Computed values

compound  space group  case  theory  remark  result
La6Pt4NiAuIn6  P-62m, no. 189  -  HSE  -  E_f -1.00 eV/atom
Ta2NbSi2  P4/mbm  Sc substituting for Nb, 1 in 6  GGA-PBEsol  -  DOS within ~0.4 eV of E_F 0.515 states/eV per atom
YScTe  P4/nmm, no. 129  (100) face, 6.3 Å thick layer  GGA-PBEsol  -  work function 3.37 eV
Fe2Co3Ni2  -  film with its surfaces parallel to the (100) planes, thickness t ≈ 8 Å (ordered-cell indices)  r²SCAN  -  work function 4.10 eV
ordered Bi2S0.5Te0.5Se2  Cm, no. 8  -  rev-vdW-DF2  -  energy relative to the composition-weighted average of Bi4STe5 and Bi4SSe5 in their Cm forms -4.085 meV/atom
Zn4S3Se  P63mc  Br substituting for Se, 1 in 6  r²SCAN  -  substitution energy 1.99 eV
Sc4InGeC2  P-6m2  -  GGA-PBEsol  -  DOS within ~0.4 eV of E_F 0.452 states/eV per atom
YbGa2Al2  I4/mmm, no. 139  neutral N interstitial, calculated in a cell of 25 atoms  r2SCAN+SOC  doubtful  DOS within ~0.4 eV of E_F 1.652 states/eV per atom
InAlCl6  C2  -  MACE-MPA-0+D3(BJ) (machine-learned potential)  -  B_0 18 GPa
ordered In0.5Al1.5NP  P3m1, no. 156  Si-on-Al substitution (site 2 of 3), 1 of 12 replaced  DFT-LDA  doubtful: it includes the strain energy of another functional's geometry  substitution energy 2.14 eV
PdAuAgIn  I-4m2, no. 119  (100) face, 6.2 Å thick layer  r2SCAN+SOC  doubtful: it includes the strain energy of another functional's geometry  surface energy per unit area 1.04 J m-2
Zr2VSe6  R-3, no. 148  -  r2SCAN+D3(BJ)  -  E_f -1.28 eV/atom
Hf3Ni4As4  P1  Si substituting for As (site 1 of 4), 1 in 12  r²SCAN  -  DOS within ~0.4 eV of E_F 0.337 states/eV per atom
Sb12P2Se14Te7  R3, no. 146  far configuration  DFT-LDA  -  calculated largest gap near E_F 0.408 eV; calculated ε(lowest unoccupied) − ε(highest occupied) 0.408 eV
ZrRu17  C2/m, no. 12  dopants on nearby sites  r²SCAN  -  DOS within ~0.4 eV of E_F 0.848 states/eV per atom
RhCu2  P-3m1  -  HSE  -  DOS within ~0.4 eV of E_F 0.471 states/eV per atom
GdCuIn  P-62m  (10-10) surface, 12.8 Å film  r²SCAN  -  DOS within ~0.2 eV of E_F 0.631 states/eV per atom; spin polarization around the Fermi energy 22.63 %; maximum site-projected spin moment 7.386 Bohr magnetons
CaAuBiSe3  P2_1/m, no. 11  (100) face, 15.1 Å thick layer  HSEsol  -  calculated energy gap 1.09 eV
Hf2AlC MAX phase  -  (11-20) face, 4.9 Å thick layer  HSE  -  DOS within ~0.2 eV of E_F 0.499 states/eV per atom
ZrTiPd  P4/mmm, no. 123  -  OFR2  doubtful: it includes the strain energy of another functional's geometry  E_f -0.44 eV/atom
PuIn  P4/mmm, no. 123  (110) face, 13.2 Å thick layer  DFT-LDA  -  total magnetic moment per atom 2.77 μB/atom
Ti8Zn  I4/mmm  (110) surface, 12.2 Å film  vdW-DF2  doubtful: it includes the strain energy of another functional's geometry  surface energy per unit area 1.69 J m-2
Bi3AsTe3  P2_1/m, no. 11  (010) face, 4.3 Å thick layer  PET-OMAD-S (machine-learned potential)  -  surface energy per unit area 0.25 J m-2
ZrCo2Ni4  I4/mmm, no. 139  (101) face, 7.3 Å thick layer  GGA-PBEsol  -  average nearest-neighbor distance ⟨d_NN⟩ 2.356 Å; film thickness measured between the outermost atomic centers 5.804 Å; shortest interatomic distance 2.269 Å